DFT results

Q: What does HSEsol+SOC give for Al2 Ta2 Ti1 (P4/mbm, #127)?
A: The computed VBM–CBM gap is 0.00 eV.

Task: estimate the HSE06 hybrid DFT result for SrNiTeO6 (P312).
Answer: computed VBM–CBM gap 3.22 eV